Calculated properties

4H-SiC (P63mc) doped with antimony to 1.0×10²¹ cm⁻³ (2.08% of the carbon sites), periodic neutral impurity centers of 3m symmetry, hexagonal site with a first shell of 4 Si, pristine r2SCAN lattice vectors, non-SOC calculation
functional: r²SCAN
remark: not checked against measurements; another form is close in energy, and other methods may prefer it; the Fermi level is uncertain
Fermi level position with respect to the conduction band edge (EF − Ec): 0.295 eV